DFT results

According to LAK on r2SCAN geometries, a Zn atom (bonded to 3 O; 2.67 Å from the defect) at interstitial H (charge -1; as a hydroxyl; nearest metals Ga at 2.6 Å, Zn at 2.6 Å, Ga at 2.7 Å, Zn at 2.7 Å and In at 3.0 Å) in amorphous InGaZnO4 (cooled at 270 K/ps) (remark: such values missed their lab check; a learned potential made the glass; it may ionize in a larger cell; metals trap two of the electrons, and in HSE06 such forms are almost never as stable as charge +1; includes a lasting rearrangement of the glass) has a C_Q(⁶⁷Zn) of 35.9 MHz.